{"compound": "ordered CaCu2Si0.5Ge0.5", "space_group": "P-3m1", "system": "(10-10) facet, slab thickness = 7.1 Å", "method": "PBEsol+D3", "density of states within about 0.2 eV of the Fermi energy [states/eV per atom]": 0.331}